DFT results

Calculations on interstitial Mo in α-Al2O3 in R-3c (charge +1, spin 1/2, about Ci symmetry, nucleus: Mo with 6 O at 2.12 to 2.14 Å and 2 Al at 2.26 Å, part of the defect and with the most spin) with r²SCAN on HSE06 geometries yield a Voronoi atomic spin population ρ of 0.760 electrons.

With PBEsol on HSE06 geometries, we obtain for a Ti_Hf center in ferroelectric orthorhombic HfO2 (charge +1, spin 1/2, about C1 symmetry, nucleus: Ti with 7 O at 1.89 to 2.26 Å, part of the defect, 2.14 Å from the atom with the most spin) (remark: a lower, rearranged state exists; the electron may be partly the host's own) a Voronoi atomic spin population ρ of -0.024 electrons.

Calculations on W on Hf's site next to interstitial H in HfZrO4 in Pc (polar orthorhombic phase, Hf and Zr in alternate (001) planes, charge -2, spin 1/2, about C1 symmetry, nucleus: Hf with 7 O at 2.03 to 2.31 Å, 3.83 Å from the atom with the most spin) with DFT-HSE06 yield a Voronoi atomic spin population ρ of 0.001 electrons and a d-projected spin magnetization within the atom's PAW sphere of 0.001 electrons.

Calculations on Hf on Al's site next to interstitial H in wurtzite AlN in P63mc (charge -1, spin 1/2, about C1 symmetry, nucleus: Hf with 1 H at 1.86 Å and 4 N at 2.03 to 2.15 Å, part of the defect and with the most spin) with r²SCAN on HSE06 geometries yield a Voronoi atomic spin population ρ of 0.303 electrons.

Calculations on Mn on Sn's site in rutile SnO2 in P42/mnm (charge 0, spin 3/2, about D2h symmetry, nucleus: Sn with 6 O at 2.06 to 2.09 Å, 3.69 Å from the atom with the most spin, mean of 4 alike) with DFT-HSE06 yield a Voronoi atomic spin population ρ of 0.001 electrons, a spin-up minus spin-down s occupation in the atom's PAW sphere of 0.002 electrons, a p-orbital spin population in the atom's PAW sphere of 0.001 electrons and a d-projected spin magnetization within the atom's PAW sphere of -0.001 electrons.

Calculations on the F_O-N_O complex in baddeleyite (ZrO2) (charge +1, spin 1/2, on the O site with 3 Zr at a mean 2.09 Å and the O site with 3 Zr at a mean 2.09 Å, about C1 symmetry, nucleus: F with 3 Zr at 2.17 to 2.35 Å, part of the defect, 2.6 Å from the atom with the most spin) with PBEsol on HSE06 geometries (remark: this charge is never the stable one) yield a Voronoi atomic spin population ρ of 0.000 electrons.

Calculations on an Ir_In center in cubic In2O3 (charge +3, spin 3/2, on the In site with 6 O at a mean 2.18 Å, about S6 symmetry, nucleus: In with 6 O at 2.09 to 2.38 Å, 3.4 Å from the atom with the most spin, mean of 6 alike) with PBEsol on HSE06 geometries yield a Voronoi atomic spin population ρ of 0.013 electrons.

Calculations on the Al_Si-Te_Si complex in Si (charge 0, spin 1/2, about C3v symmetry, nucleus: Si with 4 Si at 2.35 to 2.36 Å, 5.77 Å from the atom with the most spin, mean of 3 alike) with r²SCAN on HSE06 geometries (remark: the cell is far too small for this state) yield a Voronoi atomic spin population ρ of 0.004 electrons.

Calculations on a Pt_Si center in 3C-SiC in #216 (3C polytype, charge +1, spin 1/2, about C1 symmetry, nucleus: Pt with 4 C at 2.01 to 2.03 Å, part of the defect and with the most spin) with r²SCAN on HSE06 geometries yield a Voronoi atomic spin population ρ of 0.270 electrons.

With r²SCAN on HSE06 geometries, we obtain for an Au_C center in diamond (C) (charge +2, spin 1/2, about C3v symmetry, nucleus: C with 3 C at 1.48 to 1.51 Å and 1 Au at 1.90 Å, 3.16 Å from the atom with the most spin, mean of 3 alike) a Voronoi atomic spin population ρ of 0.042 electrons.

With r²SCAN on HSE06 geometries, we obtain for Ga on As's site next to interstitial H in zinc-blende GaAs in F-43m (charge 0, spin 1/2, about Cs symmetry, nucleus: Ga with 4 As at 2.45 to 2.47 Å, 6.22 Å from the atom with the most spin, mean of 2 alike) a Voronoi atomic spin population ρ of 0.017 electrons.

With DFT-HSE06, we obtain for a Fe_Hf center in zircon-type HfSiO4 (charge -1, spin 5/2, about D2d symmetry, nucleus: Fe with 8 O at 2.07 to 2.32 Å, part of the defect and with the most spin) a Voronoi atomic spin population ρ of 4.373 electrons, a spin-up minus spin-down s occupation in the atom's PAW sphere of 0.014 electrons, a p-orbital spin population in the atom's PAW sphere of 0.014 electrons and a d-projected spin magnetization within the atom's PAW sphere of 4.302 electrons.

Calculations on a Co_La center in hexagonal La2O3 (charge +2, spin 3, about Cs symmetry, nucleus: Co with 4 O at 1.79 to 1.84 Å, part of the defect and with the most spin) with r²SCAN on HSE06 geometries (remark: a lower, rearranged state exists) yield a Voronoi atomic spin population ρ of 3.137 electrons.

With DFT-HSE06, we obtain for the O_P-Si_In complex in InP (charge +1, spin 1/2, about Cs symmetry, nucleus: P with 4 In at 2.54 to 2.57 Å, 2.54 Å from the atom with the most spin, mean of 2 alike) (remark: this charge is never the stable one) a Voronoi atomic spin population ρ of 0.051 electrons, a spin-up minus spin-down s occupation in the atom's PAW sphere of 0.004 electrons, a p-orbital spin population in the atom's PAW sphere of 0.023 electrons and a d-projected spin magnetization within the atom's PAW sphere of 0.001 electrons.

Calculations on Al on Ga's site next to F on N's site in wurtzite GaN in P63mc (charge +1, spin 1/2, about Cs symmetry, nucleus: F with 1 Al at 1.81 Å, part of the defect, 2.66 Å from the atom with the most spin) with PBEsol on HSE06 geometries (remark: this charge is never the stable one) yield a Voronoi atomic spin population ρ of 0.124 electrons.

With r²SCAN on HSE06 geometries, we obtain for the La_Zr-V_O complex in tetragonal ZrSiO4 in #141 (charge -2, spin 1/2, about Cs symmetry, nucleus: Zr with 7 O at 2.13 to 2.32 Å, with the most spin) a Voronoi atomic spin population ρ of 0.479 electrons.